{"compound": "initially bare Ge(100), with buckled dimers (p(2×2)), after adsorbing 1.6 F per nm²", "system": "1.28 nm² cell", "method": "r²SCAN+rVV10", "remark": "from a provisional projection", "mean F-Ge ICOHP (added F bonded to 1 Ge) [eV]": -6.75, "mean F-Ge bond order ICOBI (added F bonded to 1 Ge)": 0.66}